Calculated properties

At the HSE06+MBD-FI (on r²SCAN+D4's structures) level, Nb2O4(TeO3) in C2 (scheme: MBD-FI, parts: layers) shows an exfoliation energy at the HSE06+MBD-FI level of 48.0 meV Å⁻².